{"compound": "KLiCrO₄", "space_group": "I-4, no. 82", "system": "(100) surface, slab thickness = 5.5 Å", "method": "HSE06 hybrid DFT", "computed band gap [eV]": 4.70}
{"compound": "Au2Sn3", "space_group": "R-3c", "system": "(10-11) surface, 5.9 Å film", "method": "HSEsol+SOC", "density of states within about 0.2 eV of the Fermi level [states/eV per atom]": 0.389}
{"compound": "gamma-InSe", "space_group": "R3m", "system": "Zn substituting for Se (site 2 of 2), 1 in 14", "method": "HSE06+D3(BJ)", "remark": "doubtful: it includes the strain energy of another functional's geometry", "substitution energy [eV]": 3.58}
{"compound": "DyCuOSe", "space_group": "P4/nmm, no. 129", "system": "(100) surface, slab thickness = 3.8 Å", "method": "DFT (PBEsol)", "remark": "not the ground state", "density of states within about 0.2 eV of the Fermi level [states/eV per atom]": 1.699, "spin polarisation near the Fermi level [%]": -95.07, "largest spin moment on one atom [μB]": 4.678}